r2SCAN with half a core hole gives an O atom (neighbours In at 2.06 Å (which has 4 O), In at 2.16 Å (5 O), Zn at 2.16 Å (4 O), In at 2.34 Å (6 O); 2.42 Å from the defect) at an O vacancy (charge +2; the missing O was bonded to 2 In and 2 Zn; nearest metals Zn at 1.9 Å, Zn at 2.3 Å, In at 2.3 Å, In at 3.0 Å and Zn at 3.3 Å) in reduced-density amorphous InGaZnO4 (ρ = 4.75 g cm⁻³) (1 eV broadening, energy scale calibrated to ZnO's measured peak) (remark: such values missed their lab check; a learned potential made the glass; the structure isn't a minimum in HSE06; includes a lasting rearrangement of the glass) an oxygen K-edge XAS onset (0.25 Mb cross-section threshold) of 531.14 eV, an O K-edge XAS intensity-weighted average energy (IWAE, 528–548 eV) of 538.22 eV, a location of the 1st of 3 maxima in the O K-edge absorption cross-section of 533.3 eV, an O K-edge NEXAFS peak energy (2nd peak out of 3) of 538.0 eV and an oxygen K-edge NEXAFS peak position (3rd peak out of 3) of 540.5 eV.

r2SCAN with half a core hole gives an O atom (neighbours In at 2.10 Å (which has 4 O), In at 2.11 Å (5 O), In at 2.17 Å (5 O); 1.89 Å from the defect) at an O vacancy (charge +2; the missing O was bonded to 2 In and 1 Zn; nearest metals In at 2.4 Å, Zn at 2.6 Å, In at 2.8 Å, In at 3.0 Å and In at 3.1 Å) in indium zinc oxide (amorphous, 2 In per 1 Zn) (1 eV broadening, energy scale calibrated to ZnO's measured peak) (remark: such values missed their lab check; a learned potential made the glass) an oxygen K-edge XAS onset (0.25 Mb cross-section threshold) of 531.27 eV, an O K-edge XAS intensity-weighted average energy (IWAE, 528–548 eV) of 538.28 eV, a location of the 1st of 2 maxima in the O K-edge absorption cross-section of 533.3 eV and an O K-edge NEXAFS peak energy (2nd peak out of 2) of 536.9 eV.

LAK with a full core hole on r2SCAN geometries predicts that an O atom (neighbours Ga at 1.86 Å (which has 5 O), Zn at 1.89 Å (5 O), Zn at 1.90 Å (4 O); 3.94 Å from the defect) at an O vacancy (charge +2; the missing O was bonded to 3 In and 1 Zn; nearest metals Zn at 2.0 Å, In at 2.2 Å, In at 2.6 Å, Zn at 2.8 Å and In at 3.2 Å) in amorphous 2:1:2 indium-gallium-zinc oxide (1 eV broadening, energy scale calibrated to ZnO's measured peak) (remark: such values missed their lab check; a learned potential made the glass) has an oxygen K-edge XAS onset (0.25 Mb cross-section threshold) of 532.11 eV, an O K-edge XAS intensity-weighted average energy (IWAE, 528–548 eV) of 538.97 eV, a location of the 1st of 6 maxima in the O K-edge absorption cross-section of 534.4 eV, an O K-edge NEXAFS peak energy (2nd peak out of 6) of 536.3 eV, an oxygen K-edge NEXAFS peak position (3rd peak out of 6) of 538.9 eV and an oxygen K-edge absorption peak energy (4th of 6 peaks) of 541.4 eV.

r2SCAN with a full core hole gives an O atom (neighbours In at 2.10 Å (which has 5 O), In at 2.18 Å (5 O), In at 2.33 Å (6 O)) in indium zinc oxide (amorphous, 5 In per 1 Zn) (defect-free, quenched sample 1, rearranged to a lower form, 1 eV broadening, energy scale calibrated to ZnO's measured peak) (remark: such values missed their lab check; a learned potential made the glass) an oxygen K-edge XAS onset (0.25 Mb cross-section threshold) of 530.78 eV, an O K-edge XAS intensity-weighted average energy (IWAE, 528–548 eV) of 537.89 eV, a location of the 1st of 3 maxima in the O K-edge absorption cross-section of 532.3 eV, an O K-edge NEXAFS peak energy (2nd peak out of 3) of 536.8 eV and an oxygen K-edge NEXAFS peak position (3rd peak out of 3) of 546.1 eV.

LAK with a full core hole on r2SCAN geometries predicts that an O atom (neighbours Ga at 1.86 Å (which has 5 O), Ga at 1.89 Å (3 O), In at 2.11 Å (5 O); 2.44 Å from the defect) at an O vacancy (charge 0; the missing O was bonded to 3 Ga; nearest metals Ga at 1.4 Å, Ga at 1.6 Å, Ga at 2.8 Å, Ga at 3.2 Å and Ga at 3.4 Å) in indium gallium oxide (amorphous, 1 In per 5 Ga) (1 eV broadening, energy scale calibrated to ZnO's measured peak) (remark: such values missed their lab check; a learned potential made the glass) has an oxygen K-edge XAS onset (0.25 Mb cross-section threshold) of 532.45 eV, an O K-edge XAS intensity-weighted average energy (IWAE, 528–548 eV) of 538.93 eV, a location of the 1st of 2 maxima in the O K-edge absorption cross-section of 534.1 eV and an O K-edge NEXAFS peak energy (2nd peak out of 2) of 540.8 eV.

r2SCAN with a full core hole predicts that an O atom (neighbours Ga at 1.81 Å (which has 4 O), Ga at 1.94 Å (6 O), Ga at 1.98 Å (5 O)) in amorphous In-Ga-Zn oxide (In:Ga:Zn = 1:4:1) (defect-free, quenched sample 1, 1 eV broadening, energy scale calibrated to ZnO's measured peak) (remark: such values missed their lab check; a learned potential made the glass) has an oxygen K-edge XAS onset (0.25 Mb cross-section threshold) of 532.48 eV, an O K-edge XAS intensity-weighted average energy (IWAE, 528–548 eV) of 538.85 eV, a location of the 1st of 3 maxima in the O K-edge absorption cross-section of 534.6 eV, an O K-edge NEXAFS peak energy (2nd peak out of 3) of 539.2 eV and an oxygen K-edge NEXAFS peak position (3rd peak out of 3) of 540.9 eV.

LAK with a full core hole on r2SCAN geometries predicts that an O atom (neighbours Ga at 1.83 Å (which has 4 O), Ga at 1.95 Å (5 O), In at 2.16 Å (6 O)) in amorphous 2:1:1 indium-gallium-zinc oxide (defect-free, quenched sample 8, 1 eV broadening, energy scale calibrated to ZnO's measured peak) (remark: such values missed their lab check; a learned potential made the glass) has an oxygen K-edge XAS onset (0.25 Mb cross-section threshold) of 531.96 eV, an O K-edge XAS intensity-weighted average energy (IWAE, 528–548 eV) of 538.84 eV, a location of the 1st of 3 maxima in the O K-edge absorption cross-section of 533.6 eV, an O K-edge NEXAFS peak energy (2nd peak out of 3) of 539.7 eV and an oxygen K-edge NEXAFS peak position (3rd peak out of 3) of 546.0 eV.

r2SCAN with half a core hole gives an O atom (neighbours Zn at 1.82 Å (which has 3 O), Zn at 1.98 Å (4 O), Zn at 2.03 Å (4 O), Zn at 2.03 Å (4 O); 3.03 Å from the defect) at an O vacancy (charge +2; the missing O was bonded to 5 Zn; nearest metals Zn at 2.3 Å, Zn at 2.3 Å, Zn at 2.4 Å, Zn at 2.6 Å and Zn at 2.7 Å) in gallium zinc oxide (amorphous, 1 Ga per 5 Zn) (1 eV broadening, energy scale calibrated to ZnO's measured peak) (remark: such values missed their lab check; a learned potential made the glass; includes a lasting rearrangement of the glass) an oxygen K-edge XAS onset (0.25 Mb cross-section threshold) of 532.00 eV, an O K-edge XAS intensity-weighted average energy (IWAE, 528–548 eV) of 539.12 eV, a location of the 1st of 4 maxima in the O K-edge absorption cross-section of 534.3 eV, an O K-edge NEXAFS peak energy (2nd peak out of 4) of 537.5 eV, an oxygen K-edge NEXAFS peak position (3rd peak out of 4) of 543.6 eV and an oxygen K-edge absorption peak energy (4th of 4 peaks) of 546.0 eV.